DFT results

Within r²SCAN0, K2NiF4-type Ca2SiO4 [I4/mmm] is found to have a formation enthalpy of -3.21 eV/atom. As measured, Ca2SiO4 (β, P21/c) has a formation enthalpy of -2308.5 kJ/mol (298 K).